Calculations on AsGa₃N₂ [P3m1, trigonal] (-2% biaxial strain in the (10-10) plane) with r2SCAN (remark: without LO-TO splitting) yield a top optical phonon of 672 cm-1.